formula  space group  theory  wavelength at the reflectance minimum [nm]  dip reflectivity R_dip [%]
InSrSi  P6₃/mmc, no. 194  DFT (r2SCAN)  460  43
MnRhZn6  P-6m2  DFT (r2SCAN)  510  43